Calculated properties

With DFT-r2SCAN, we obtain for YAu<sub>3</sub>Al (P2<sub>1</sub>/m) an absorption of a small sphere in water (400 to 700 nm) of 20 μm²/μm³ and an absorption of a small sphere in water (700 to 1350 nm) of 4.2 μm²/μm³.

Calculations on SrMg<sub>5</sub>Ag<sub>2</sub> (Immm) with DFT-r2SCAN yield an absorption of a small sphere in water (400 to 700 nm) of 19 μm²/μm³ and an absorption of a small sphere in water (700 to 1350 nm) of 2.9 μm²/μm³.

Calculations on IrPtZnAl (P4mm) with DFT-r2SCAN yield an absorption of a small sphere in water (400 to 700 nm) of 20 μm²/μm³ and an absorption of a small sphere in water (700 to 1350 nm) of 5.5 μm²/μm³.

Calculations on NbFe<sub>2</sub>Pt (P4/mmm) with DFT-r2SCAN yield an absorption of a small sphere in water (400 to 700 nm) of 7.7 μm²/μm³ and an absorption of a small sphere in water (700 to 1350 nm) of 3.0 μm²/μm³.

Calculations on Y<sub>2</sub>RuRh<sub>3</sub>Si<sub>4</sub> (P-4m2) with DFT-r2SCAN yield an absorption of a small sphere in water (400 to 700 nm) of 21 μm²/μm³ and an absorption of a small sphere in water (700 to 1350 nm) of 5.7 μm²/μm³.

With r²SCAN+rVV10, we obtain for ordered Sn<sub>0.5</sub>Ge<sub>0.5</sub>Se (P2<sub>1</sub>/m) an absorption of a small sphere in water (400 to 700 nm) of 7.9 μm²/μm³ and an absorption of a small sphere in water (700 to 1350 nm) of 1.7 μm²/μm³.

With DFT-r2SCAN, we obtain for SrMgPd (P-62m) an absorption of a small sphere in water (400 to 700 nm) of 35 μm²/μm³ and an absorption of a small sphere in water (700 to 1350 nm) of 4.3 μm²/μm³.

Calculations on Y<sub>2</sub>Cu<sub>2</sub>Al (P4/mbm) with DFT-r2SCAN yield an absorption of a small sphere in water (400 to 700 nm) of 20 μm²/μm³ and an absorption of a small sphere in water (700 to 1350 nm) of 5.8 μm²/μm³.